- the asymmetric 68° grain boundary (6 1 -13)/(-6 5 -7) in D022 Al3Ti: DFT (r2SCAN) largest interstitial site radius, center to nearest nucleus 2.20 angstrom
- Σ55 (756)[11-2] symmetric tilt grain boundary in bcc Mo: DFT (r2SCAN) distance from the centre of the largest interstitial void to the nearest atomic nucleus 2.17 angstrom
- (20-21) twin grain boundary in WC-structured WC: DFT (r2SCAN) distance from the centre of the largest interstitial void to the nearest atomic nucleus 1.90 angstrom
- Σ5 [001](310) symmetric tilt grain boundary in fcc Au: DFT (r2SCAN) distance from the centre of the largest interstitial void to the nearest atomic nucleus 2.22 angstrom